First-principles data

thermal ALD of iridium from (1,3-butadiene)(cyclopentadienyl)iridium and HCOOH on Ir(211), doses: 10 Pa for 2 s then 100 Pa for 10 s, with 5 s purges
functional: a mean-field microkinetic model on RPBE//rev-vdW-DF2 (worse than guessing on published processes)
remark: this model missed its lab check; every site acts as a step edge in the model; the precursor already loosens a ligand as it lands; the model has no sink for the precursor's carbon, so any that stays limits growth; no growth of Ir, with solid C favoured; that may be false, as this functional puts deposition too far uphill; a gap in growth may be false, as a full layer can jam in the model
net Ir growth per cycle (300 °C): 0.00 atoms/nm²

cubic SrTiO3 (Pm-3m), Cu on Sr's site
functional: hybrid DFT (HSE06)
remark: this method missed its lab check on levels
emission width at 300 K (electron capture at charge +1): 0.76 eV